r²SCAN+rVV10 run on trigonal In₂CrTe₄ in P3̄m1 finished: phonon cut-off frequency ν_max = 194 cm-1, ⟨ωph⟩ = 109 cm-1, Debye temp. (from avg. phonon frequency) = 209 K, maximum phonon gap width Δω_max = 13 cm-1, zero-point energy = 20.2 meV/atom, specific heat cv at 298 K = 0.214 J/(g K)
r²SCAN+rVV10 run on SrCaCdP2 in Cmc21, at 600 K finished: a-axis lattice thermal conductivity = 1.9 W/(m·K), κL along b = 1.1 W/(m·K), lattice thermal conductivity along the c axis = 1.2 W/(m·K)